DFT results

Q: What does HSE give for trigonal TlCdRbCl6 in P312?
A: The E_f is -1.25 eV/atom.

Task: estimate the DFT-LDA result for NaBVO4 in I-4 (remark: doubtful: it includes the strain energy of another functional's geometry).
Answer: E_f -2.53 eV/atom

Q: What does r²SCAN+D3(BJ) give for trigonal YCa2S3 in P-3m1?
A: The E_f is -2.51 eV/atom.

Q: What does MACE-MPA-0 (machine-learned potential) give for monoclinic AlAuPdMg2 in C2/c?
A: The E_f is -0.58 eV/atom.

Task: estimate the AM05 result for cubic Cu3HfS4 in P-43m.
Answer: E_f -0.56 eV/atom

Task: estimate the DFT-LDA result for orthorhombic Ir2WV in Cmmm.
Answer: E_f -0.39 eV/atom

Q: What does PET-OMAD-S (machine-learned potential) give for TiB3N4 in Pm?
A: The E_f is -1.10 eV/atom.

Task: estimate the r²SCAN result for cubic AlCuAuHf in F-43m.
Answer: E_f -0.42 eV/atom

Task: estimate the r²SCAN result for hexagonal TiY3B8 in P6/mmm.
Answer: E_f -0.69 eV/atom

Q: What does GGA-PBEsol give for CdSnGe2As4 in I-4?
A: The E_f is 0.08 eV/atom.

Q: What does AM05 give for rhombohedral ZnPb4S4Se in R3m (remark: doubtful: it includes the strain energy of another functional's geometry)?
A: The E_f is -0.36 eV/atom.

Q: What does r²SCAN give for tetragonal ZnCa4O5 in I4?
A: The E_f is -2.84 eV/atom.

Task: estimate the r²SCAN+D3(BJ)-ATM result for orthorhombic CsBrF2 in Pnnm.
Answer: E_f -1.98 eV/atom

Q: What does DFT-LDA give for cubic RuScBa2O6 in Fm-3m (remark: not the ground state; doubtful)?
A: The E_f is -2.91 eV/atom.

Task: estimate the r²SCAN result for monoclinic Cu2Rh in C2/m.
Answer: E_f 0.08 eV/atom

Task: estimate the DFT-LDA result for trigonal AlIn2P2Sb in P3m1 (remark: doubtful: it includes the strain energy of another functional's geometry).
Answer: E_f -0.20 eV/atom